formula  symmetry  case  functional  result  experiment
CsRbAg2SSe  Amm2  -  PBEsol  ΔHf -0.7 eV atom⁻¹  -
MnPdNiGa  I-4m2  +2% biaxial strain in the (001) plane, other dimensions held  PET-OMat-S (machine-learned potential)  energy relative to the unstrained structure 8.615 meV/atom; ⟨σ∥⟩ (tension positive) 4.926 GPa  -
Ag3AsO4  P-43n  -2% equibiaxial strain in (001)  r2SCAN  ρ 6.706 g/cc; average nearest-neighbor distance ⟨dNN⟩ 1.941 Å; min. O–1NN distance 1.709 Å; longest O bond length in the first coordination shell 1.709 Å; strain perpendicular to the (001) plane 2.813 %  unstrained Ag3AsO4 (P-43n): density 6.657 g/cm³ (298 K)
RhSnTe  P2_1/c  -  MACE-MPA-0 (machine-learned potential)  volume 23 Å³/atom  -